{"formula": "tetragonal Sn1 Ti6 Zn1", "sg": "No. 123", "case": "(001) in-plane biaxial strain of +1.5%", "xc": "r²SCAN", "(001) out-of-plane strain [%]": -1.658}